Calculated properties

Formula, Space group, Case, Functional, Remark, Result
bismuth pentafluoride (BiF₅), I4/m, -, DFT (LDA), doubtful: it relaxed to a cell whose proportions differ from the given one's by over 8%, arithmetic mean of the Voigt and Reuss shear moduli 21.03 GPa; VRH-averaged elastic modulus E 53.44 GPa; second-order elastic constant C11 45.37 GPa; second-order elastic constant C12 23.02 GPa; second-order elastic constant C13 7.59 GPa; second-order elastic constant C33 247.1 GPa
AlB₂N₃, Fmm2, under 1 GPa pressure, LAK, -, theoretical E_g^dir 4.363 eV
Ni₁₁Fe₄Mn, Cm, (010) plane strained biaxially by +2.4%, MEAM (force field), -, average volume per atom 11.6 A^3/atom
AlB3N3P, Imm2, at 3 GPa, HSE06@PBE, -, theoretical bandgap 1.71 eV
ZnSnPbSe₃, P3m1, -, DFT-PBEsol, doubtful, D(E) averaged from about 0.2 eV below to about 0.2 eV above E_F 0.047 states/eV per atom
Ge₂SbGaTe₅, P3m1, (0001) plane strained biaxially by -0.75%, rev-vdW-DF2, -, average volume per atom 28.1 A^3/atom
Ti₃NbSi₄, Pmmm, (100) plane strained biaxially by -0.75%, DFT-PBE, -, distance from Si to its farthest first-shell neighbor 2.909 angstrom; lattice strain Δd/d_0 of the (100) planes 0.699 %
MoTa₄S₈, P3̄m1, -, MACE-MPA-0 (machine-learned potential), doubtful: it includes the strain energy of another functional's geometry, heat of formation -0.92 eV/atom